formula & space group & functional & remark & highest optical phonon frequency at Γ [cm^-1] \\
\hline
YHf2N3 & I4/mmm & PET-OMAD-S (machine-learned potential) & without LO-TO splitting & 551 \\
Be3HgS4 & P-43m & HSE06 & without LO-TO splitting & 562 \\